Computed values

DFT (PBEsol) gives Co on a Cu site at the Σ5 (310)[001] symmetric tilt grain boundary of θ-phase CuAl<sub>2</sub> (one solute atom per 0.91 nm²) (remark: not checked against measurements) a segregation energy from a substitutional site in bulk CuAl2 (negative if bound) (most stable site) of -0.09 eV.